First-principles data

hydrogen-terminated silicon (110) with one Si-H bond per top-layer atom, etch step (*Si)(*SiH)2Si(OH) + HF(g) → (*Si)(*SiH)SiF(OH) + *SiH2 (HF breaking the Si-Si chain bond), 1.25 nm² supercell / r²SCAN+rVV10 / out-of-plane dipole change per cell at the transition state (relative to the surface before reaction, positive outwards): -0.03 e Å / TS Hirshfeld charge (reacting F atom): -0.21 e / TS Hirshfeld charge (reacting H atom): 0.02 e / change in the slab's outward dipole per simulation cell from the unreacted surface to the products before desorption: 0.04 e Å
amorphous SiO2 with 4.1 OH per nm², etch step (*O)Si(OH)3 + H2O(g) → *OH + Si(OH)4(g) (H2O breaking the last Si-O back bond, with a neighbouring group of the surface as the proton's relay; once the site has reacted with 2 H2O), at the Si that starts bonded to O at 1.62, O at 1.63, O at 1.63 and O at 1.63 Å, whose 1.63 Å bond breaks, 1.45 nm² cell / r²SCAN+rVV10 (remark: one patch of a glass that a learned potential made; one site of one small amorphous model; the surface is metastable, as it has a lower form) / Δμ per cell along the outward normal (final minus initial surface, any gaseous product removed): -0.08 e Å